bare Mo(110), gain peak (mostly the antisymmetric deformation of CH3 bonded to In and Mo) in the infrared difference spectrum (after less before, reacting groups only, field normal to the surface, 20 cm-1 line width) of the step InMe3 → InMe2* + Me*, 1.1 nm² cell / r2SCAN+rVV10 (remark: such values missed their lab check in r2SCAN+rVV10; the product may have lower forms) / ν̃_harm 1416 1/cm
a single Al adatom on Al(111) with Ni in a quarter of its top layer / r2SCAN+rVV10 (remark: a lower site may have been missed; the adatom is metastable, as it's lower once it enters or rearranges the surface; the adatom is partly embedded, or the surface buckles under it; the clean slab's structure differs between functionals; the added element's arrangement is assumed) / energy change on exchange with a surface atom -0.705 eV
polar o-Hf₀.₅Zr₀.₅O₂ co-doped on the cation sublattice with Sc (9.38%) and P (9.38%), mechanically free, single Hf₁₃Zr₁₃Sc₃P₃O₆₄ SQS, monodomain, long axis as 1, polarization as 3, sign of P taken from the fluorite reference / r2SCAN+rVV10 (remark: not checked against measurements) / e33 piezoelectric coefficient -0.33 C/m2 / e31 piezoelectric coefficient -0.84 C/m2 / e32 piezoelectric coefficient -1.08 C/m2 / e15 piezoelectric coefficient 0.00 C/m2 / e24 piezoelectric coefficient 0.85 C/m2
P42/nmc tetragonal HfO₂, Gd on 12.5% of cation sites, compensating O vacancies on 3.12% of O sites, epitaxially strained to the (001) plane of the polar phase at 0% biaxial strain, in its own lowest-energy orientation, single Hf₂₈Gd₄O₆₂ SQS / r²SCAN (remark: the same calculation in r2SCAN+rVV10 missed its lab check; the tetragonal cell is distorted, and is tetragonal only on average) / energy relative to the polar orthorhombic Pca2_1 film 4.0 meV per formula unit
amorphous indium gallium zinc oxide with an atomic ratio of In:Ga:Zn = 1:4:1, Ga atom (neighbours O at 1.80, 1.84, 1.88 and 1.90 Å; nearest metal Ga at 2.87 Å; 1.88 Å from the defect) at an O vacancy (charge +2; the missing O was bonded to 2 Ga and 1 Zn; nearest metals Ga at 1.9 Å, Zn at 2.1 Å, Ga at 2.6 Å, Ga at 3.4 Å and Ga at 3.4 Å) / r²SCAN (remark: not checked against measurements; a learned potential made the glass; includes a lasting rearrangement of the glass; without the cell's charged background, about 0.2 eV higher per unit of positive charge; with the core hole its sign may differ) / Ga 1s binding energy shift without final-state effects, relative to the Ga average in the defect-free film 0.33 eV / Ga 1s binding energy shift in the initial-state approximation, relative to the same atom without the defect 0.49 eV
amorphous In-Zn-O with In:Zn = 1:2, In atom (bonded to 5 O; 3.58 Å from the defect) at an O vacancy holding one H (charge -1; as H on metal; the missing O was bonded to 2 In and 2 Zn; nearest metals In at 1.9 Å, Zn at 2.1 Å, Zn at 2.1 Å, In at 2.2 Å and Zn at 3.5 Å) / HSE06 on r2SCAN geometries (remark: such values missed their lab check, which had only other elements; a learned potential made the glass; it may ionize in a larger cell; metals trap two of the electrons, and in HSE06 such forms are almost never as stable as charge +1; the sign means little, as η is near 1) / quadrupole coupling constant C_Q of ¹¹⁵In 183 MHz
an extra F atom in amorphous Ru72B28, in one cell, at the most stable site, with nearby atoms Ru 2.11, Ru 2.13, Ru 2.25, Ru 2.57 Å away, without zero-point energy / PBEsol on rescaled r2SCAN geometries (remark: not checked against measurements; a most stable site has a host atom moved to another place, and a lower one may have been missed; a learned potential made the glass) / solution energy E_sol at the lowest-energy site (per atom, referenced to F₂ gas) -0.66 eV
H-passivated InN(0001), reaction N2H4(g) + H* → N2H3* + H2(g) (exchange with a surface group; the molecule's H atom bonds to the surface group's H atom, and the rest of the molecule stays on the surface) at a surface In atom, θ(H) = 3/4, in-plane cell area 1.30 nm² / r2SCAN+rVV10 (remark: not checked against measurements; other bonds change too) / activation barrier from the adsorbed state 0.86 eV / ΔE_TS with reactants at infinite separation as reference -1.12 eV / reverse barrier (from the adsorbed state) 0.70 eV / effective energy barrier including the desorption step (largest climb from any state to any later state) 0.89 eV
single Nb-for-Ta substitution 3.3 Å under the terminating Si plane of TaSi₂(101̄2) / r2SCAN+rVV10 on rescaled rev-vdW-DF2 geometries (remark: the same calculation in rev-vdW-DF2 missed its lab check on pure metals) / E_f(Nb_Ta) with respect to solid Nb and Ta -0.22 eV / E_segr from a like site at 4.2 Å depth to this site (negative if exothermic) 0.01 eV
reaction Ru(C6H6)(chd)* → Ru(cyclo[CH2CHCHCHCHCH])(C6H6)* + H* on Ru(10-15) precovered with 5.9 O per nm², 1.69 nm² cell, chd: 1,3-cyclohexadiene / harmonic transition-state theory on RPBE//rev-vdW-DF2 (remark: the layer rearranges into a higher form than its reference, and a lower one may exist; an adsorbate's ring lies on the surface, and has nearly left its metal; the barrier may be far too high, as the path may not begin at the reactant's lowest pose; the search may have missed a lower arrangement of the layer; the barrier may be too low, as DFT didn't follow the whole path; may be too fast, as any rise to the separated fragments isn't counted) / 200 °C forward rate constant, log10(k/s⁻¹) 10.6 / 300 °C forward rate constant, log10(k/s⁻¹) 11.2 / 400 °C forward rate constant, log10(k/s⁻¹) 11.6
an extra Nb atom in amorphous TiSi, relaxed from the largest voids, mean over sites / RPBE on r2SCAN geometries (remark: the same calculation in r2SCAN missed its lab check; a learned potential made the glass; single hops understate the barrier to diffusion) / migration barrier of the lowest-energy single hop, relative to its starting site 1.25 eV / E_sol at the saddle point of the easiest hop, referenced to bulk Nb 1.23 eV
bare monoclinic HfO2(001), C atom (in C2H5O; bonded to 3 H and C) of reacted Si(OEt)4 (split into C6H15O3Si (on Hf and O) and C2H5O (on Hf)), coverage 0.95 per nm² / r2SCAN+rVV10 (remark: the surface is metastable, as it has a lower form; other products may be lower) / carbon–hydrogen bond length 1.09 Å / interatomic distance between bonded C atoms 1.51 Å / height above the topmost non-hydrogen atom of the adsorbate-free surface 2.6 Å
bilayer of GaSe-type Ga2SeTe (Se-Ga-Ga-Te from the bottom) on SnSe2 in AbC BccB stacking, stacking notation starts at the bottom, capitals mark anions, common in-plane lattice imposed on the layers / HSE06 on r2SCAN+rVV10 geometries (remark: not checked against measurements) / VBM at Γ relative to the vacuum level above -5.370 eV / contribution of layer 1 from the bottom to the valence band maximum 0.00 % / contribution of layer 2 from the bottom to the valence band maximum 100 % / vacuum-aligned CBM at M (top-side vacuum reference) -4.787 eV / CBM weight on layer 1 from the bottom 97 % / CBM weight on layer 2 from the bottom 3 %
amorphous HfO₂ film between (111)-oriented platinum electrodes, O atom (bonded to 3 Hf at 2.00 to 2.15 Å; 2.8 Å from the defect's centre; 3.1 Å into the amorphous HfO2 from the electrode's outer plane) at interstitial N (0.9 Å outside the electrode's outer plane) in a stack / r²SCAN (remark: one small model of the interface; the stack has a lower, rebuilt form) / ground-state Bader charge of O -1.31 e / number of extra electrons on the core-ionised atom in bands within approximately 1 eV of the Fermi level 0.00
the gas-phase ion-pair formation e⁻ + SnMe3(NCO) → SnMe3⁺ + NCO⁻ + e⁻ / CCSD(T)//ωB97X-D3(BJ) (remark: not checked against measurements) / 0 K thermochemical threshold energy 7.06 eV
O vacancy near the SiO₂/strained-Si₀.₇₅Ge₀.₂₅(110) interface, strain set by Si, in a-SiO₂, 5.1 Å from interface 1, site bonded to 2 Si, E_F at the Si₀.₇₅Ge₀.₂₅ VBM, referenced to molecular O₂ / r²SCAN (remark: one site in one model; not checked against measurements) / formation energy (q = 0) 5.60 eV